Simulation summary

[a fit to the RPA's screening (on r2SCAN's bands)] Zn5OS4 (I-4): inverse range of the screening = 1.31 Å⁻¹
[a fit to the RPA's screening (on r2SCAN's bands)] wurtzite-derived Zn3MoN4: inverse range of the screening = 1.39 Å⁻¹
[a fit to the RPA's screening (on r2SCAN's bands)] chalcopyrite BeSiN2: inverse range of the screening = 1.49 Å⁻¹
[a fit to the RPA's screening (on r2SCAN's bands)] CdO2 (P4_2/mnm): inverse range of the screening = 1.42 Å⁻¹
[a fit to the RPA's screening (on r2SCAN's bands)] Li5MgZnAs3 (P3m1): inverse range of the screening = 1.15 Å⁻¹
[a fit to the RPA's screening (on r2SCAN's bands)] BaYAlTiO6 (Pc): inverse range of the screening = 1.45 Å⁻¹
[a fit to the RPA's screening (on r2SCAN's bands)] Tl3LaS3 (P2_1/m): inverse range of the screening = 1.17 Å⁻¹
[a fit to the RPA's screening (on r2SCAN's bands)] BeSi2S (R3m): inverse range of the screening = 1.24 Å⁻¹